DFT results

Calculations on V4AlC3 MAX phase in #194 with PBE yield an atomic volume of 10.6 Å³/atom.

Calculations on Sc2V2PtCu in #123 (at p = 12 GPa) with PBEsol yield a theoretical E_gap of 0.00 eV.

With HSE06@PBE, we obtain for LuGa3O6 in #8 (biaxially strained by +2.4% in the (010) plane) a theoretical E_gap of 3.72 eV.

With LDA, we obtain for ScAlN2 in P4/mmm (-0.8% biaxial strain in the (110) plane) a lowest zone-center optical phonon frequency (negative if imaginary) of 193.3 cm-1.

Calculations on ordered In0.5Al0.5Sb in #160 (ε_[0001] = -1%, uniaxial) with PBE yield a mean transverse normal strain of 0.220 %.

With PBE, we obtain for yttrium orthoaluminate (YAlO3) in #167 (remark: doubtful: it includes the strain energy of another functional's geometry) an enthalpy of formation of -3.27 eV/atom. Experiment gives YAlO3 (perovskite, Pnma) a formation enthalpy of -1813.4 kJ/mol, or -3.7589 eV/atom (298 K).

Calculations on WPtS4 in #10 with PBE+D3(BJ) yield an atomic volume of 18.3 Å³/atom.

With PET-OMat-S (machine-learned potential), we obtain for ReCuPt4Ga2 in #166 an atomic volume of 15.1 Å³/atom.

Calculations on a free-standing 2D crystal of sodium hexachloroniobate (NaNbCl6) (biaxial in-plane strain ε = -1.5%) with PBEsol yield a ⟨dNN⟩ of 2.404 Å.

With PBEsol, we obtain for ordered In0.5Ga0.5Sb in #156 (biaxially strained by -2% in the (0001) plane) (remark: without LO-TO splitting) a highest phonon wavenumber at q = 0 (without LO–TO splitting) of 213 cm-1.

Calculations on KSb2 in #227 (lattice parameters set to KBi2 values) with optB88-vdW (remark: doubtful) yield a density of electronic states g(E) within roughly 0.2 eV on either side of the Fermi level of 0.822 states/eV per atom.

Calculations on wurtzite AlSb in P63mc with PBEsol yield an incompressibility of 54 GPa. Measurements on AlSb (zincblende, F-43m) find a bulk modulus of 58 GPa.